Calculated properties

transition-state theory on rev-vdW-DF2//r²SCAN+rVV10 predicts that H2 adsorbed on a full inhibitor layer of butanoic acid (bound by nPrCOOH + OH* → C4H7O2* + H2O; 0.7 per nm²) on methylated amorphous SiO2 as a model for SiOCH, with 2.8 Si–CH3 nm⁻² and 1.4 OH nm⁻² (1.45 nm² cell, gas at 10 Pa) (remark: r2SCAN+rVV10 missed its lab check on layers' densities and losses; one patch of a glass that a learned potential made; the slab may have a lower form) has a base-10 logarithm of the equilibrium fractional coverage of the intact adsorbate at 250 °C, without reactions of -6.8.

r²SCAN+rVV10 predicts that the reaction O-H* + HfCl4 → O-HfCl3* + HCl at a full inhibitor layer of 1,2-ethanedithiol (bound by ethanedithiol + OH* → C2H5S2* + H2O; 3.3 per nm²) on a-HfO2 with a surface OH coverage of 6.7 per nm² (1.19 nm² cell) (remark: an unconfirmed saddle; one patch of a glass that a learned potential made) has an interatomic distance between the reacting hydrogen and chlorine atoms at the transition state of 1.49 Å, an interatomic distance between the reacting hafnium and oxygen atoms at the transition state of 2.20 Å, an interatomic distance between the reacting oxygen and hydrogen atoms at the transition state of 1.32 Å and an interatomic distance between the reacting hafnium and chlorine atoms at the transition state of 3.70 Å.